[DFT (r2SCAN)] CaInGe in P6₃/mmc, point defect V(In)×, 36 atoms per supercell, pure elements as reference: formation energy = 0.5 eV
[hybrid DFT (HSE06)] Ag₃Al₇ in C2/m (remark: doubtful: it includes the strain energy of another functional's geometry): heat of formation = 0.0 eV per atom
[DFT (PBEsol)] Li₂FeBr₄ in Cmmm, point defect V(Li)×, calculated in a cell of 28 atoms: total spin moment per cell = 17 μB, maximum atom-resolved spin moment = 3.594 μB
[DFT (r2SCAN)] Mg₆ZnAl in P6̄m2, point defect Sn(Al), on 1 of 6 sublattice sites: energy of substitution = -0.3 eV